{"formula": "Al-terminated NiAl(100) surface with one Al atom at 5.7 Å depth replaced by I", "xc": "RPBE on rescaled rev-vdW-DF2 geometries", "remark": "the same calculation in rev-vdW-DF2 missed its lab check on pure metals; the clean slab may be magnetic", "substitution energy ΔE_sub (I source: HI gas minus 0.5 H₂, Al sink: solid Al) [eV]": 5.10}
{"formula": "C in place of one Ni atom 3.8 Å below the Si-terminated NiSi2(111) surface", "case": "C relaxes off the site", "xc": "RPBE on rescaled rev-vdW-DF2 geometries", "remark": "the same calculation in rev-vdW-DF2 missed its lab check on pure metals; a whole plane shifted sideways, so it may depend on the slab's size", "substitution energy with C referenced to gas-phase CH₄ minus 2 H₂ and Ni to ferromagnetic bulk Ni [eV]": 5.38}
{"formula": "single indium atom substituted into the niobium lattice 2.2 Å beneath the (110) face", "xc": "r²SCAN+rVV10 on rescaled rev-vdW-DF2 geometries", "remark": "the same calculation in rev-vdW-DF2 missed its lab check on pure metals", "substitution energy of In for Nb (In referenced to gas-phase InH₃ minus 3/2 H₂, Nb to solid Nb) [eV]": -1.99, "segregation energy relative to the equivalent site 4.6 Å below the surface (negative if this site is favored) [eV]": 0.50}
{"formula": "single carbon atom substituted into the molybdenum lattice 4.4 Å beneath the (110) face", "case": "C moves off-site on relaxation", "xc": "BEEF-vdW on rescaled rev-vdW-DF2 geometries", "remark": "the same calculation in rev-vdW-DF2 missed its lab check on pure metals", "ΔE for host + CH₄(g) → host with C in place of one Mo + 2 H₂(g) + Mo(s) [eV]": 3.84}
{"formula": "single Ru-for-Ti substitution 0.6 Å deep in the Si/Ti-terminated C54-TiSi₂(131) slab", "case": "indexed with a < b < c", "xc": "r²SCAN+rVV10 on rescaled rev-vdW-DF2 geometries", "remark": "the same calculation in rev-vdW-DF2 missed its lab check on pure metals", "substitution energy of Ru for Ti relative to bulk Ru and bulk Ti [eV]": -0.27, "segregation energy relative to the equivalent site 4.6 Å below the surface (negative if this site is favored) [eV]": -0.58}
{"formula": "Si-terminated tetragonal MoSi₂(112) with one Mo atom 1.1 Å below the surface replaced by Ta", "xc": "BEEF-vdW on rescaled rev-vdW-DF2 geometries", "remark": "the same calculation in rev-vdW-DF2 missed its lab check on pure metals", "substitution energy of Ta for Mo relative to bulk Ta and bulk Mo [eV]": 0.34, "segregation energy relative to the equivalent site 5.0 Å below the surface (negative if this site is favored) [eV]": -0.21}
{"formula": "substitutional I at the Rh site 0.2 Å below the Al/Rh-terminated RhAl(110) surface", "case": "I moves off-site on relaxation", "xc": "rev-vdW-DF2", "remark": "this method missed its lab check on pure metals", "substitution energy ΔE_sub (I source: HI gas minus 0.5 H₂, Rh sink: solid Rh) [eV]": -0.34, "segregation energy relative to the equivalent site 4.3 Å below the surface (negative if this site is favored) [eV]": -7.11}
{"formula": "one iodine atom incorporated on the molybdenum sublattice of Mo₃Si at 4.1 Å below the silicon-terminated (110) face", "xc": "BEEF-vdW on rescaled rev-vdW-DF2 geometries", "remark": "the same calculation in rev-vdW-DF2 missed its lab check on pure metals", "substitution energy ΔE_sub (I source: HI gas minus 0.5 H₂, Mo sink: solid Mo) [eV]": 5.30}
{"formula": "single tantalum atom substituted into the copper lattice 3.6 Å beneath the (100) face", "xc": "RPBE on rescaled rev-vdW-DF2 geometries", "remark": "the same calculation in rev-vdW-DF2 missed its lab check on pure metals", "substitution energy of Ta for Cu relative to bulk Ta and bulk Cu [eV]": 1.17, "segregation energy relative to the equivalent site 5.4 Å below the surface (negative if this site is favored) [eV]": 0.10}
{"formula": "substitutional Pt on the Ta site in amorphous Ta₃₆Si₁₄N₅₀", "case": "average over sites", "xc": "RPBE on r²SCAN geometries", "remark": "not checked against measurements; a learned potential made the glass; the glass settled further at some sites; only 1 site gave a value", "ΔE_sub, reference: bulk Pt, bulk Ta [eV]": 1.34}
{"formula": "substitutional B at a top-layer Sc site of the Sc-terminated ScSi(010) surface", "case": "axes c < a < b, B relaxes off the site", "xc": "RPBE on rescaled rev-vdW-DF2 geometries", "remark": "the same calculation in rev-vdW-DF2 missed its lab check on pure metals", "substitution energy of B for Sc (B referenced to gas-phase BH₃ minus 3/2 H₂, Sc to solid Sc) [eV]": 2.43}
{"formula": "substitutional Zn on the Ti site in amorphous TiN", "case": "average over sites", "xc": "PBEsol on r²SCAN geometries", "remark": "not checked against measurements; a learned potential made the glass", "ΔE_sub, reference: bulk Zn, bulk Ti [eV]": 3.27}